wurtzite AlN (P63mc), (10-10) surface, 5.4 Å film by PET-OMAD-S (machine-learned potential) => surface energy σ 2.12 J/m²
Cu$_3$TaSeS$_3$ (R3m) by PBEsol => bulk modulus B$_0$ 44 GPa